formula	space group	case	functional	remark	result
(110) CaScHf₂N₄ surface	Imma, orthorhombic	slab thickness = 9.1 Å	DFT-HSE06	-	work function 1.83 eV
(100) TaWMo₄ surface	Cmmm, orthorhombic	slab thickness = 4.5 Å	DFT-PBEsol	-	work function 4.52 eV
FeAl6Si2	P-62m	(10-10) surface, 17.3 Å film	DFT-HSE06	doubtful	work function 3.93 eV
SnO	Pca2₁, orthorhombic	two-dimensional structure, 2 ML	EV93	-	electron effective mass 0.55 electron masses